Co2Pd(11-20) surface [P-3m1], 6.4-Å-thick slab / DFT-PBEsol / vacuum work function: 4.64 eV
BiSbSe2Te, iodine atom occupying a tellurium lattice site (I_{Te}) in a sheet, I doping level: 25% / DFT-r2SCAN (remark: doubtful: the moment doesn't fit the electron count, so bands are partly filled on this k-mesh) / total magnetization of the cell: 0.556 μB / largest atomic spin magnetic moment: 0.040 μB
Cd2PbBr6, sheet / DFT-r2SCAN / average in-plane Young's modulus of the sheet: 22.16 N/m
Ge3Si3N8 [R3] / WC / theoretical largest energy gap near the Fermi level: 3.047 eV / theoretical gap between the highest occupied and lowest unoccupied levels: 3.047 eV
Sn2Pb3SSe4 [Cm], indium atom occupying a lead lattice site (In_{Pb}) (site 1 of 3), In doping level: 16.7% / DFT-PBEsol / theoretical gap between the highest occupied and lowest unoccupied levels: 0.000 eV
NbWMoSi6 [Fmm2], neutral vacancy on the silicon sublattice (V_{Si}) (next to 1 Mo, 3 Nb, 5 Si and 1 W), 27-atom cell, chemical potentials of the pure elements / DFT-PBEsol / formation energy E_f: 3.26 eV
rock-salt MgS(110) surface [Fm-3m], 3.7-Å-thick slab / PBEsol+D3(BJ) / EA: 3.00 eV
Rb3NaMg4F12 [Im-3m] / DFT-PBE / excess enthalpy over a mechanical mixture of Pm-3m RbMgF3 and Pm-3m NaMgF3: 4.931 meV/atom
Ge(110) surface, 10.1 Å layer with hydrogen surface passivation / DFT-PBEsol / ionisation energy: 4.34 eV
alpha-MoO3, sheet, 1-layer / vdW-DF2 / electron effective mass m*: 0.64 m₀
B4PN3, sheet / DFT-PBE / EA: 2.43 eV
CdHgZnS3(010) surface [Cm], 8.1-Å-thick slab / DFT-PBE / EA: 4.47 eV
Fe4Ni(100) surface [C2/m], 11.6-Å-thick slab / MEAM (force field) / surface energy γ: 2.30 J/m2
WMoS4 [Cm], sheet, 2-layer / PBE+D3(BJ) / cleavage energy Ecl: 0.57 J/m2
BaSi2 [P6/mmm] / DFT (LDA) (remark: doubtful: it includes the strain energy of another functional's geometry) / heat of formation: -0.42 eV atom⁻¹; vs observed: BaSi2 (Pnma): formation enthalpy = -36.6 kcal/mol (298 K)
AgCuIn4(110) surface [Cmme], 4.7-Å-thick slab / DFT-PBEsol (remark: doubtful) / density of states N(E) averaged over approximately EF ± 0.2 eV: 0.463 states/eV per atom